the reaction Al(acac)I2* → AlI2* + acac* on Al/Cu-terminated η2-CuAl(001) (axes b < c < a) (acac: acetylacetonate) was studied in harmonic transition-state theory on rev-vdW-DF2 (remark: this method missed its lab check on barriers), where its log10 of the forward rate coefficient in s⁻¹ at 200 °C equals 6.5, its log10 of the forward rate coefficient in s⁻¹ at 300 °C equals 8.0, its log10 of the forward rate coefficient in s⁻¹ at 400 °C equals 9.1, its common logarithm of the rate constant of the back reaction in s⁻¹ per site, at 300 °C and unit coverages equals 9.8 and its log10 γ at 300 °C, γ = reaction probability per gas-surface collision equals 0.0.